CdS(0001) covered by HfSi; r2SCAN with HSE06 band edges (remark: this method failed a lab check: a barrier's change between two contacts on one III–V crystal; this method failed a lab check: a barrier's change between two nitrides or other such compounds on Si or Ge); n-type SBH 0.45 eV; p-type SBH 1.71 eV
P63/mmc V2AlC(0001) on Pnma SrTa2O6(100); r2SCAN+rVV10 with HSE06 band edges (remark: this method failed a lab check: a barrier's change between two metals on one substrate); n-type SBH 0.58 eV; p-type SBH 4.22 eV